Computed values

* OH-terminated α-cristobalite SiO$_{2}$(101) with 4.9 single Si-OH groups per nm², loss peak (mostly the O-H stretch of OH bonded to Hf; the higher in wavenumber of 2 such) in the infrared difference spectrum (after less before, reacting groups only, field normal to the surface, 20 cm-1 line width) of the step Hf-O-H* + Ti(OMe)4 → Hf-O-Ti(OMe)3* + MeOH (earlier: HfCl4 binds at O-H and loses Cl as HCl, then H2O replaces the grafted group's Cl with OH, releasing HCl (three times)), 1.6 nm² cell: r²SCAN+rVV10 (remark: not checked against measurements; the product may have lower forms) infrared intensity lost (per cell, as that of one line of the same height) 100 km/mol
* NH$_{2}$/NH-terminated β-Si$_{3}$N$_{4}$(0001) (6.0 NH$_{2}$ nm⁻², 6.0 NH nm⁻²), loss peak (mostly the antisymmetric N-H stretch of hydrogen-bonded NH2 bonded to Hf and Si) in the infrared difference spectrum (after less before, reacting groups only, field normal to the surface, 20 cm-1 line width) of the step N-H* + N-HfCl3* → (N)2HfCl2* + HCl (earlier: HfCl4 binds at N-H and loses Cl as HCl), 1.5 nm² cell: r²SCAN+rVV10 (remark: not checked against measurements; the product may have lower forms) infrared intensity lost (per cell, as that of one line of the same height) 23 km/mol